DFT (r2SCAN) predicts that ZnCm6Si2S14 (P3) has an E_form of -1.78 eV atom⁻¹.
hybrid DFT (HSE06) predicts that SrBiCoRuO6 (Pc) has a largest absolute integrated magnetization in any Co atomic sphere of 2.61 μ_B, a largest absolute integrated magnetization in any Ru atomic sphere of 1.54 μ_B and a largest absolute integrated magnetization in any O atomic sphere of 0.24 μ_B.
r2SCAN+U gives CaFe2O4 (Fd-3m) a volume of 12.2 A^3/atom.
r2SCAN+rVV10 gives C4H18B12 (C2/c) a stiffness coefficient c46 of -1.6 GPa.
DFT (r2SCAN) predicts that Ni19Si12 (C2) has an average volume of nickel atoms by Bader partitioning of 11.2 Å3 and an average volume of silicon atoms by Bader partitioning of 11.7 Å3.
r2SCAN+rVV10 gives CdIn2Po4 (I-4) an average net Bader charge per Cd atom of 0.44 e, an average net Bader charge per In atom of 0.63 e and an average net Bader charge per Po atom of -0.42 e.
DFT (r2SCAN) gives Ca2Pt2Sn (Immm) a CIE 1976 lightness of 74, a CIELAB a* of 1, a b* value of 6 and a C* (CIELAB color) of 6.
DFT (r2SCAN) gives V4CoIr4 (I4/mmm) an absolute value of the nuclear quadrupole coupling constant of cobalt of 21.0 MHz and a frequency of the uppermost Co NQR line of 4.51 MHz.